Computed values

Ru(0001) at zero adsorbate coverage, etch step CF4(g) → CF3 (on 1 Ru) + F (on 3 Ru) (CF4 breaking its C-F bond), surface unit cell of 1.01 nm² / r2SCAN+rVV10 / atomic charge of the reacting Ru atom at the transition state from Bader analysis: 0.09 e / atomic charge of the reacting C atom at the transition state from Bader analysis: 2.21 e / atomic charge of the reacting F atom at the transition state from Bader analysis: -0.65 e